RbNa2Mo3As3 (P21/m) (no spin) was studied in DFT-r2SCAN, where its G-modulus equals 16 GPa and its modulus of elasticity equals 43 GPa.

Within DFT-PBE, hexagonal HfReSi (P-62m) is found to have a G-modulus of 135 GPa and a modulus of elasticity of 336 GPa.

Within DFT-r2SCAN, hexagonal VWB4 (P63mc) is found to have a G-modulus of 252.1 GPa and a modulus of elasticity of 593 GPa.

cubic Eu3ZnN (Pm-3m) was studied in DFT-r2SCAN, where its G-modulus equals 24.3 GPa and its modulus of elasticity equals 62 GPa.

Within r2SCAN+rVV10, tetragonal LaB2C2 (P4/mbm) is found to have a G-modulus of 122.7 GPa and a modulus of elasticity of 297 GPa.

Within DFT-r2SCAN, CaO (calcium oxide) is found to have a G-modulus of 82 GPa and a modulus of elasticity of 200 GPa. Experiment gives it a shear modulus of 76.1 GPa (lime, polycrystal, 298 K, 98% dense, ultrasonic interferometry) and a Young's modulus of 200 GPa (ceramic).

tetragonal TiNi2Si2 (I4/mmm) (without spin polarization) was studied in DFT-r2SCAN, where its G-modulus equals 69 GPa and its modulus of elasticity equals 183 GPa.

monoclinic NiTeO4 (P2/c) was studied in DFT-r2SCAN, where its G-modulus equals 86 GPa and its modulus of elasticity equals 221 GPa.